First-principles data

CoAl2Si2 [C2/m]
functional: MACE-MPA-0 (machine-learned potential)
lowest optical phonon at the zone centre (negative if imaginary): 112.3 cm⁻¹